Computed values

r2SCAN with HSE06 band edges predicts that V on Ga's site in CaGa2Se4 [Fddd] (site 32h at 0.08 0.3 0.25) has a zero-phonon line for hole capture in charge state -1 of 2.10 eV, a Franck–Condon relaxation energy on hole trapping by the -1 charge state of 0.40 eV, an avg. phonon energy (h⁺ capture at q = -1) of 22 meV, a lower bound on the Huang–Rhys factor S for hole capture in charge state -1 of 18.6, a classical barrier for nonradiative hole capture in charge state -1 of 1.78 eV and a luminescence peak if a centre of charge -1 captures a hole radiatively of 1.69 eV. r²SCAN predicts that the (100) surface of Sr2PtIrO6 [C2/m] (ending in Sr over O) (remark: The ionisation energy lies outside the usual range, so it may be wrong) has a sphere-integrated magnetic moment of the topmost oxygen atoms of 0.28 Bohr magnetons and a sphere-integrated magnetic moment of the topmost iridium atoms of 0.92 Bohr magnetons. r²SCAN predicts that the (211) surface of Cu5Sc5O13 [P1] (ending in O over 3 O) has an electron work function of 4.87 eV. r²SCAN gives the random-alloy phase of Sc₀.₇₅Mg₀.₂₅Pd₃ [Pm-3m, #221] a mean nearest-neighbor Sc–Pd bond distance of 2.80 angstrom and a mean nearest-neighbor Mg–Pd bond distance of 2.80 angstrom. HSE06 gives RbPSe₆(010) surface [Pca2₁, #29] (Se termination above Se and 2 Se, from the bulk band edges) an ionization energy of 6.09 eV. r2SCAN+rVV10 with HSE06 band edges gives Ba-site La in AgBaSb [P6₃/mmc, #194] a number of unpaired spins in charge state +1 of 0.00 and a number of unpaired spins in charge state 0 of 1. HSE06 predicts that the (01-12) face of ZnGeF₆ (zinc fluorogermanate) [R-3, #148] (F termination above 2 F, from the bulk band edges) has an ionization energy of 12.06 eV. r2SCAN with HSE06 band edges gives Si-site Al in RuFeTiSi [F-43m, #216] (in the growth limit that most favours this defect) a formation energy at the VBM for charge state 0 of 0.23 eV and a formation energy at the VBM for charge state -1 of 0.23 eV. r2SCAN with HSE06 band edges gives C on Bi's site in Ti2Ni2AlBi [I-42d] (remark: further charges may be stable) a (0/-) level relative to the valence band maximum of 0.23 eV and a (0/-) level's depth below the conduction band minimum of 0.44 eV. r²SCAN gives a hole trapped by its own lattice distortion in NdPS [Pnma, #62] (remark: no self-trapped carrier was found) an energy gain upon self-trapping of 0.00 eV. r²SCAN gives the random-alloy phase of V₁.₅Mo₁.₅Si [Pm-3n, #223] an enthalpy of formation of -0.49 eV per atom. r2SCAN+rVV10 predicts that C₉H₆CoN₆O₂(40-1) surface [C2/m, #12] (N (out of C₂H₄N) termination above 3 N (out of C₂N₃), 2 C (out of C₂N₃), H₂N, N, 2 O, C, C₂H₄ (out of C₂H₄N) and 2 C) has a surface energy γ of 0.30 J/m^2.